First-principles data

* LaLuO₃ (P3̄m1): AM05 direction-averaged hole mass mh (harmonic mean) 3.823 m0
* GeSi₅N₈ (I4̄), +0.75% uniaxial strain along [110]: GFN1-xTB (tight binding) (remark: doubtful) direction-averaged hole mass mh (harmonic mean) 2.393 m0
* Cd₅ZnS₅Se (P31m): rSCAN direction-averaged hole mass mh (harmonic mean) 0.406 m0
* LuZn3PAs2 (P-6m2), +1% uniaxial strain along [0001], other dimensions held: DFT (LDA) direction-averaged hole mass mh (harmonic mean) 0.132 m0, E_strain 1.200 meV/atom, longitudinal stress in uniaxial tension (+) or compression (−) 1.714 GPa
* BeZnTe₂ (P3m1): DFT (PBEsol) direction-averaged hole mass mh (harmonic mean) 0.300 m0, Hill-averaged shear modulus GH 29.70 GPa, polycrystalline Young's modulus (Hill) 75.36 GPa, second-order elastic constant C11 94.79 GPa, second-order elastic constant C12 35.75 GPa
* Al₄GaN₅ (R3m), -1.6% biaxial strain in the (0001) plane: DFT (PBEsol) direction-averaged hole mass mh (harmonic mean) 0.681 m0, E_strain 8.664 meV/atom, mean in-plane stress σ∥ (positive = tensile) -8.195 GPa
* brannerite-type ZnV2O6 (C2/m): DFT (r2SCAN) direction-averaged hole mass mh (harmonic mean) 1.258 m0
* Pb₂Sn₄SSe₅ (Cm): DFT (r2SCAN) (remark: doubtful: the gap is so narrow that the bands may be inverted) direction-averaged hole mass mh (harmonic mean) 0.127 m0
* cubic perovskite BaTiO₃: GLLB-SC (remark: doubtful) direction-averaged hole mass mh (harmonic mean) 1.349 m0
* CaBi₂SnO₆ (R3̄), +1.5% biaxial strain in the (0001) plane, other dimensions held: PBE+D3(BJ) (remark: doubtful) direction-averaged hole mass mh (harmonic mean) 2.442 m0
* TiSn2GeO8 (Cmm2): DFT (LDA) direction-averaged hole mass mh (harmonic mean) 1.473 m0
* Sn3GeSi2N8 (Pm): PBE+D3 (remark: doubtful) direction-averaged hole mass mh (harmonic mean) 2.132 m0
* MgZnO₂ (Cm): DFT (PBE) direction-averaged hole mass mh (harmonic mean) 0.870 m0
* Ge₂N₂O (Cmc2₁), +1% biaxial strain in the (001) plane: DFT (PBEsol) (remark: doubtful) direction-averaged hole mass mh (harmonic mean) 1.622 m0
* PbCdTe₂ (P3m1): DFT (LDA) direction-averaged hole mass mh (harmonic mean) 0.395 m0
* MgCd₂SeTe₂ (P3m1): DFT (PBEsol) direction-averaged hole mass mh (harmonic mean) 0.211 m0, Hill-averaged shear modulus GH 14.06 GPa, polycrystalline Young's modulus (Hill) 37.95 GPa, second-order elastic constant C11 66.24 GPa, second-order elastic constant C12 33.27 GPa
* MnAl₂Te₄ (Fmm2), -2.4% biaxial strain in the (001) plane: DFT (PBEsol) (remark: doubtful: the gap is so narrow that the bands may be inverted) direction-averaged hole mass mh (harmonic mean) 0.333 m0
* AgCuZrS₃ (Cmcm): WC (remark: doubtful) direction-averaged hole mass mh (harmonic mean) 0.494 m0
* SnSi₇Ge₈ (Cm), +2.4% biaxial strain in the (100) plane: GFN1-xTB (tight binding) direction-averaged hole mass mh (harmonic mean) 0.231 m0, E_strain 12.06 meV/atom, mean in-plane stress σ∥ (positive = tensile) 3.257 GPa
* AgNaBeF₄ (P6₃): MS2 (remark: doubtful) direction-averaged hole mass mh (harmonic mean) 7.617 m0
* Mo₄SSe₇ (Pm), -1% uniaxial strain along [100]: GFN1-xTB (tight binding) (remark: doubtful: it relaxed to a cell whose proportions differ from the given one's by over 8%) direction-averaged hole mass mh (harmonic mean) 1.260 m0, E_strain 0.763 meV/atom, longitudinal stress in uniaxial tension (+) or compression (−) -1.236 GPa
* SrPbTi2O6 (P4/mmm), -3% uniaxial strain along [001]: WC (remark: doubtful) direction-averaged hole mass mh (harmonic mean) 1.628 m0
* Y6MoO12 (R-3): DFT (r2SCAN) direction-averaged hole mass mh (harmonic mean) 2.292 m0
* HfSi4C5 (I-4): DFT (PBEsol) direction-averaged hole mass mh (harmonic mean) 1.250 m0, Hill-averaged shear modulus GH 105.8 GPa, polycrystalline Young's modulus (Hill) 270.5 GPa, second-order elastic constant C11 319.1 GPa, second-order elastic constant C12 131.6 GPa
* Cd₃HgZn₂S₆ (Cm), +1.2% uniaxial strain along [100]: DFT (r2SCAN) direction-averaged hole mass mh (harmonic mean) 0.397 m0, E_strain 0.508 meV/atom, longitudinal stress in uniaxial tension (+) or compression (−) 0.699 GPa
* Ga₃PAs₂ (P3m1): mBJ direction-averaged hole mass mh (harmonic mean) 0.219 m0
* AgCrO₂ (C2/m), -2% biaxial strain in the (100) plane: DFT (PBEsol) (remark: doubtful) direction-averaged hole mass mh (harmonic mean) 0.922 m0
* Ga₂SeS (R3m): PBE+D3(BJ) direction-averaged hole mass mh (harmonic mean) 0.301 m0
* Sr₂AlNbO₆ (P4/mmm), -3% biaxial strain in the (100) plane, other dimensions held: DFT (r2SCAN) (remark: doubtful) direction-averaged hole mass mh (harmonic mean) 1.241 m0
* baddeleyite TiO₂, -1% biaxial strain in the (010) plane: revPBE direction-averaged hole mass mh (harmonic mean) 1.315 m0; vs measured: unstrained TiO2 (anatase, I41/amd): hole mass = 0.8 m_e
* LaTaO₄ (P2/c): DFT (PBE) direction-averaged hole mass mh (harmonic mean) 1.918 m0
* La₂YLuO₆ (P3m1), +1% uniaxial strain along [0001]: AM05 direction-averaged hole mass mh (harmonic mean) 1.108 m0